1. Mo(C6H6)2-then-SiH4 thermal ALD of MoSi2 on Mo/Si-terminated tetragonal MoSi2 (110), doses: 10 Pa for 2 s then 100 Pa for 10 s, with 5 s purges: a mean-field microkinetic model on rev-vdW-DF2 (worse than guessing on published processes) (remark: this model missed its lab check; the model has no sink for the precursor's carbon, so any that stays limits growth; no growth of MoSi2; that may be false, as this functional puts deposition too far uphill) net Mo GPC at 100 °C 0.00 atoms/nm², net Si GPC at 100 °C 0.00 atoms/nm²